Calculated properties

formula  space group  case  theory  remark  result
Mn2GaAlIn2  P4mm  -  MACE-MPA-0 (machine-learned potential)  not the ground state; without LO-TO splitting  highest optical phonon frequency at Γ 256 1/cm
Ta3NbO10  Amm2  -  PBE  -  me* 0.88 m_e
tetragonal O6 Pb2 Ti1 Zr1  #107  -  HSE06  -  theoretical minimum direct band gap 3.788 eV
trigonal C2 Pb1 Si2 Sn1  #156  uniaxially strained by -3.6% along [0001], zero transverse strain  rev-vdW-DF2  -  electronic DOS in a window of about ±0.4 eV centered on the Fermi energy 0.260 states/eV per atom; longitudinal stress in uniaxial tension (+) or compression (−) -4.985 GPa
PbZnS2  Cm  -  rev-vdW-DF2  -  V/N 24.7 Å^3/atom
tetragonal Ba1 Ca1 O6 Zr2  #123  -  r2SCAN  -  enthalpy of formation -3.50 eV/atom
monoclinic Hf1 S2 Se2 Ta1  #6  +1.5% isotropic strain within the (100) plane  PBE+D3(BJ)  -  electronic DOS in a window of about ±0.2 eV centered on the Fermi energy 0.367 states/eV per atom; total energy per atom referenced to zero strain 4.883 meV per atom; average in-plane stress (tensile positive) 2.450 GPa
GeSiO4  Pc  +1% uniaxial strain along [010]  PBEsol  -  harmonic mean of the directional hole effective masses 2.629 m_e; total energy per atom referenced to zero strain 0.142 meV per atom; longitudinal stress in uniaxial tension (+) or compression (−) 0.401 GPa
monoclinic Nb1 O8 Ta2 W1  #12  -  PBE  -  electronic DOS in a window of about ±0.4 eV centered on the Fermi energy 0.454 states/eV per atom
rhombohedral Ga1 In1 N1 Sb1  #160  +2% isotropic strain within the (0001) plane  PBEsol  -  ε⊥ (normal to the (0001) plane) -1.227 %
CsCl-type VRu  -  -  PBEsol  -  single-crystal elastic constant C44 109.0 GPa
Ga1 Se1  -  sheet  r2SCAN+rVV10  -  CBM depth below vacuum 3.53 eV